Simulation summary

formula & space group & system & theory & remark & result & lab value \\
\hline
Ga2Al2As3Sb & Fmm2 & - & DFT (r2SCAN) & - & hole conductivity effective mass (directional harmonic mean) 0.188 m₀ & - \\
monoclinic AgHg2InS2Se2 & Cm, no. 8 & - & DFT-PBEsol & without LO-TO splitting & highest-frequency Γ mode without LO–TO splitting 280 cm⁻¹ & - \\
La2PdSi3 & Pmm2 & +3% biaxial strain in the (001) plane & hybrid DFT (HSE06) & - & computed energy band gap 0.00 eV & - \\
hexagonal GaTa2 & P6_3/mmc, no. 194 & - & DFT (LDA) & - & mean atomic volume 16.1 Å3/atom & - \\
C2Sr-II & - & - & DD-RSH-CAM & - & computed minimum direct band gap 5.186 eV & - \\
rhombohedral As4GaPSb4 & R3m, no. 160 & constrained to the In4GaPAs4 lattice & PET-MAD-S 1.6 (machine-learned potential) & - & lowest Γ-point phonon frequency excluding acoustic modes (imaginary reported as negative) -61.31 cm⁻¹ & - \\
orthorhombic BaCaPd4Zn4 & Cmmm, no. 65 & - & MACE-MPA-0 (machine-learned potential) & - & S-wave velocity of the polycrystalline material 1.541 km s⁻¹; ΘD (elastic) 188.2 K & - \\
orthorhombic IrMoPtW & Pmmm, no. 47 & - & DFT (r2SCAN) & - & lowest Γ-point phonon frequency excluding acoustic modes (imaginary reported as negative) 89.98 cm⁻¹ & - \\
rocksalt AgCl & - & - & GW (G0W0@HSE06) & - & computed energy band gap 2.87 eV & band gap = 3.2 eV (298 K) \\
CsYIn2Br6 & R3 & - & HISS & - & hole conductivity effective mass (directional harmonic mean) 1.019 m₀; shear modulus (VRH average) 1.85 GPa; aggregate Young's modulus Y (VRH) 5.28 GPa; elastic constant C11 16.28 GPa; elastic constant C12 14.42 GPa; elastic constant C13 9.00 GPa & - \\
rhombohedral HITeZr & R3m, no. 160 & - & rVV10 & - & lowest Γ-point phonon frequency excluding acoustic modes (imaginary reported as negative) 86.83 cm⁻¹ & - \\
ScCu4Cd & F-43m & +1.2% biaxial strain in the (110) plane & DFT (LDA) & - & density of states N(E) averaged over approximately EF ± 0.2 eV 0.486 states/eV per atom; ΔE vs. the undeformed cell 3.312 meV atom⁻¹; mean in-plane normal stress in the tension-positive convention 3.236 GPa & - \\